According to r2SCAN meta-GGA, Zr4NbRh3 (P4/mmm) has a resistivity times mean free path along worst axis of 31.3 ×10⁻¹⁶ Ω m².